Formula & Case & Theory & Remark & log10 k$_{b}$ (s⁻¹ per site, unit coverages) at 300 °C \\
\hline
HCl(ads) → Cl(ads) + H(ads) on Ru(0001) with 6.9 Cl atoms per nm² preadsorbed & supercell area of 1.02 nm² & harmonic transition-state theory on rev-vdW-DF2 & this method missed its lab check on clean surfaces' barriers; the saddle is mainly another motion than the bond's breaking & 5.7 \\
dissociation of adsorbed CHC to adsorbed CH and C on the Ir(111) surface with atomic nitrogen preadsorbed at a coverage of 5.8 nm⁻² & supercell area of 1.03 nm² & harmonic transition-state theory on RPBE//rev-vdW-DF2 & - & 2.6 \\